formula & space group & functional & net magnetic moment [μB/atom] \\
\hline
Co$_6$BGe$_2$ & P$\bar{6}$2m, #189 & DFT-PBEsol & 0.60 \\